With r2SCAN+rVV10 with HSE06 band edges, we obtain for F on Te's site in Ag2SnTeSe2 (Cmc21) (in the growth that favours it most) an energy of defect formation with the Fermi level at the gap centre of 1.43 eV.
Calculations on the Cl_O defect in T-TaYO4 (in the growth environment that most promotes this defect) with r2SCAN with HSE06 band edges (remark: further charges may be stable) yield an E_f(q = +1, EF = E_VBM) of -1.76 eV and an E_f(q = 0, EF = E_VBM) of 2.64 eV.
With r2SCAN meta-GGA, we obtain for AlNb3C2 (P6_3/mmc) a shortest Nb–C bond length of 2.18 Å and a shortest Nb–Al bond length of 2.87 Å.
Calculations on the Cl_O defect in monoclinic NbAlO4 (C2/m) (4i position, fractional coordinates 0.37, 0, 0.81) with HSE06 hybrid DFT (remark: further charges may be stable) yield a (+/0) defect level above the top of the valence band of 3.87 eV and a (+/0) defect level below the bottom of the conduction band of 0.80 eV.
Calculations on Al4BaSb2O12 (110) (I4/m) (terminated by half a layer of Ba, with 3 O beneath) with r2SCAN meta-GGA yield an energy separation of unfilled surface states below the conduction-band bottom of 0.93 eV and an isotropic part of the surface stress tensor (positive for tension) of 1.7 N/m.
With r2SCAN+rVV10 with HSE06 band edges, we obtain for the O_i defect in β-V2O5 (P2_1/m) a ZPL for capture of a valence-band hole (initial charge state 0) of 2.00 eV, a relaxation energy E_rel (hole capture, initial charge 0) of 0.93 eV, an emission peak energy for radiative hole capture in charge state 0 of 1.07 eV and a full width at half maximum of the emission band at 300 K for hole capture at charge 0 of 0.66 eV.
Calculations on Pd4Ge (010) (Cmmm) (terminated by 2 Pd, with Ge beneath) with r2SCAN meta-GGA yield a surface formation energy of 1.41 J m⁻².
Calculations on the (010) surface of C3H12NNaO8P2 (P-1) (ending in O over H, from the bulk band edges) with r2SCAN+rVV10 yield an electron affinity of 1.59 eV.